## disodium hexafluorotitanate (P-31m, no. 162)
GGA-PBEsol results
elastic stiffness constant C33: 78.48 GPa
elastic stiffness constant C44: 33.14 GPa
Poisson's ratio (Voigt–Reuss–Hill average): 0.270
longitudinal acoustic velocity (polycrystalline average): 5.186 km s⁻¹
transverse sound velocity vt of the polycrystalline aggregate: 2.909 km s⁻¹
elastic Debye temperature θD: 410.4 K

## Mo4AuGeC2 (P-6m2)
r²SCAN results
elastic stiffness constant C33: 321.1 GPa
elastic stiffness constant C44: 72.24 GPa
Poisson's ratio (Voigt–Reuss–Hill average): 0.349
longitudinal acoustic velocity (polycrystalline average): 5.633 km s⁻¹
transverse sound velocity vt of the polycrystalline aggregate: 2.710 km s⁻¹
elastic Debye temperature θD: 379.7 K

## AgNi2InSb (P3m1, no. 156)
GGA-PBEsol results
elastic stiffness constant C33: 186.4 GPa
elastic stiffness constant C44: 52.10 GPa
Poisson's ratio (Voigt–Reuss–Hill average): 0.323
longitudinal acoustic velocity (polycrystalline average): 4.517 km s⁻¹
transverse sound velocity vt of the polycrystalline aggregate: 2.310 km s⁻¹
elastic Debye temperature θD: 301.6 K

## Ti5Ru3 (P4/mmm, no. 123)
r²SCAN results
elastic stiffness constant C33: 311.8 GPa
elastic stiffness constant C44: 85.80 GPa
Poisson's ratio (Voigt–Reuss–Hill average): 0.279
longitudinal acoustic velocity (polycrystalline average): 6.493 km s⁻¹
transverse sound velocity vt of the polycrystalline aggregate: 3.597 km s⁻¹
elastic Debye temperature θD: 484.3 K

## Hf2VW3 (P4/mmm, no. 123)
GGA-PBEsol results
elastic stiffness constant C33: 273.2 GPa
elastic stiffness constant C44: 47.76 GPa
Poisson's ratio (Voigt–Reuss–Hill average): 0.385
longitudinal acoustic velocity (polycrystalline average): 4.104 km s⁻¹
transverse sound velocity vt of the polycrystalline aggregate: 1.773 km s⁻¹
elastic Debye temperature θD: 233.4 K

## ScAgO2 (P63/mmc), on the lattice of LuAgO2
HSE06 results
elastic stiffness constant C33: 222.9 GPa
elastic stiffness constant C44: 23.50 GPa
Poisson's ratio (Voigt–Reuss–Hill average): 0.270
longitudinal acoustic velocity (polycrystalline average): 5.162 km s⁻¹
transverse sound velocity vt of the polycrystalline aggregate: 2.896 km s⁻¹
elastic Debye temperature θD: 381.5 K

## CaTaNO2 (P4/mmm)
LDA results
elastic stiffness constant C33: 477.8 GPa
elastic stiffness constant C44: 99.71 GPa
Poisson's ratio (Voigt–Reuss–Hill average): 0.263
longitudinal acoustic velocity (polycrystalline average): 7.425 km s⁻¹
transverse sound velocity vt of the polycrystalline aggregate: 4.212 km s⁻¹
elastic Debye temperature θD: 603.1 K

## BAl3P3As (P3m1, no. 156)
HSE06 results
elastic stiffness constant C33: 234.2 GPa
elastic stiffness constant C44: 43.74 GPa
Poisson's ratio (Voigt–Reuss–Hill average): 0.262
empirical-model Hv: 8.053 GPa
longitudinal acoustic velocity (polycrystalline average): 7.598 km s⁻¹
transverse sound velocity vt of the polycrystalline aggregate: 4.314 km s⁻¹